Computed values

formula  case  method  remark  favoured charge state with the Fermi level at the valence band edge of orthorhombic HfO2 [e]  lowest-energy charge state with the Fermi level at the conduction-band minimum of orthorhombic HfO2 [e]
H interstitial near the o-HfO2(100)/a-SiO2 interface  0.7 Å inside a-SiO2 from interface 1, coordinated by 1 O (q = +1) or 1 Si (q = -1)  HISS  one site in one model; shallow levels aren't counted  1  -1